First-principles data

Au₄Sc₂YSi₄ (space group No. 71)
functional: r2SCAN
modulus of elasticity in shear: 60.4 GPa
Young's modulus of elasticity: 157 GPa
Poisson's ratio ν: 0.30
ρ: 9.14 g/cm³
bulk modulus: 128 GPa
A^U: 0.14